Computed values

Formula & Case & Method & Remark & ¹⁷O quadrupole coupling constant (C_Q) [MHz] \\
\hline
amorphous InGaZnO4 & O atom (bonded to 2 Ga and 1 Zn; 3.53 Å from the defect) at an O vacancy holding two H (charge +2; as one H on metal and a hydroxyl; the missing O was bonded to 1 In and 2 Ga; nearest metals Ga at 1.9 Å, Ga at 2.1 Å, In at 2.3 Å, Zn at 2.9 Å and Zn at 3.1 Å) & LAK on r²SCAN geometries & such values missed their lab check; a learned potential made the glass; includes a lasting rearrangement of the glass & 4.12 \\